First-principles data

1. oxygen on Pt(111) at -2.5% strain: BEEF-vdW (Quantum ESPRESSO) E_ads(O) at 1/4 ML -0.797 eV, energy of adsorption of additional oxygen from 1/4 up to 1/2 monolayer coverage -0.136 eV, adsorption energy E_ads of the O added between 1/2 and 1 ML 0.951 eV, wavenumber of the perpendicular mode of adsorbed O at 1/4 ML 460 cm-1
2. W Σ11(332) GB with P and O co-segregated to interstitial sites 2 and 3 respectively: LDA (SIESTA, unrelaxed, basis: double-ζ polarised) RA 1.473 fΩ m²
3. oxygen on the (0001) face of rhenium subjected to -2% strain: PET-MAD (a learned potential, free layers: 4, layers: 8) E_ads(O) at 1/4 ML -4.66 eV, energy of adsorption of additional oxygen from 1/4 up to 1/2 monolayer coverage -4.57 eV, adsorption energy E_ads of the O added between 1/2 and 1 ML -3.76 eV, wavenumber of the perpendicular mode of adsorbed O at 1/4 ML 541 cm-1
4. a Σ11(113) grain boundary in Co with H in hole 1: DFT (r2SCAN) segregation energy per point defect -0.102 eV, grain boundary energy per unit area 0.396 J/m2, GB excess volume 0.153 angstrom, RA 0.4897 fΩ m²
5. gallium incorporated in the film on the silicon site surrounded by 6 titanium and 3 silicon atoms (site 5) in sample 2 of silicon contacted with amorphous Ti₀.₅₀Si₀.₅₀: r2SCAN (VASP, relaxed) bulk-to-site segregation energy -0.352 eV, change in electron Schottky barrier height 0.000972 eV, dopant-induced volume change 0.517 Å3
6. oxygen on the (111) face of nickel subjected to -3% strain: BEEF-vdW (Quantum ESPRESSO) E_ads(O) at 1/4 ML -2.12 eV, ΔΦ at 1/4 ML 0.91 eV, wavenumber of the perpendicular mode of adsorbed O at 1/4 ML 514 cm-1
7. P hopping along Si⁰-Si³⁺-CH2(for O) at a Si(110)/SiO2 interface, model A (entry 19: Si-Si 2.37 Å, Si-O-Si 139°) at +5.7% strain: PET-MAD (a learned potential) E_final − E_initial for the jump 0.893 eV, activation barrier Ea for the diffusion jump 1.66 eV
8. (110) twist boundary (Σ = 3) of molybdenum with S occupying the spacious Mo site: DFT (r2SCAN) segregation energy per point defect -0.995 eV, grain boundary energy per unit area -0.0554 J/m2, GB excess volume 0.660 angstrom, RA 0.9649 fΩ m²
9. P_Si defect coordinated to 2 Pt and 2 Si at site 1 in plane 1 of Si/a-Pt₀.₅₀Si₀.₅₀ junction sample 3: PET-MAD (a learned potential, unrelaxed) bulk-to-site segregation energy -0.447 eV
10. second structure of the Σ = 19 (116) molybdenum grain boundary with a monovacancy at the spacious site in a cell enlarged 2-fold: DFT (r2SCAN) segregation energy per point defect -0.719 eV, grain boundary energy per unit area 2.82 J/m2, GB excess volume 0.314 angstrom, RA 0.8972 fΩ m²
11. oxygen chemisorbed on a one-atom-thick ruthenium overlayer on iridium on the (0001) face of rhenium at +8 percent strain: r2SCAN (our DFT code, four layers) E_ads(O) at 1/4 ML -3.83 eV, wavenumber of the perpendicular mode of adsorbed O at 1/4 ML 365 cm-1
12. As hopping along Si⁰-Si²⁺-O at a Si(111)/SiO2 interface, model A (entry 8: Si-Si 2.41 Å, Si-O-Si 130°) at -2.0% strain: PET-MAD (a learned potential) formation energy referenced to the atom in crystalline Si 2.54 eV, E_final − E_initial for the jump 1.20 eV